First-principles data

transition-state theory on rev-vdW-DF2//r2SCAN+rVV10 predicts that the reaction O-H* + Hf(NMe2)4 → O-Hf(NMe2)3* + HNMe2 (Hf(NMe2)4 = tetrakis(dimethylamido)hafnium) at a full inhibitor layer of CF3COOH (bound by CF3COOH + OH* → C2O2F3* + H2O; 3.4 per nm²) on a-SiO2 with a surface OH coverage of 4.1 per nm² (1.45 nm² supercell, gas pressure 10 Pa) (remark: not checked against measurements; from a constrained structure, not a true saddle; one patch of a glass that a learned potential made; the slab has a lower form; with estimated vibrations) has a log₁₀ of the net reaction rate per surface site (s⁻¹) at 150 °C, side reactions ignored of -10.4, a log₁₀ of the net reaction rate per surface site (s⁻¹) at 250 °C, side reactions ignored of -9.5 and a log₁₀ of the net reaction rate per surface site (s⁻¹) at 350 °C, side reactions ignored of -8.8.